Calculated properties

| Formula | Symmetry | System | Theory | E$_{form}$ [eV] |
|---|---|---|---|---|
| rock-salt tin arsenide | Fm$\bar{3}$m | point defect Sn$_{As}$[0], 32-atom supercell, As-rich conditions | PBEsol | 0.65 |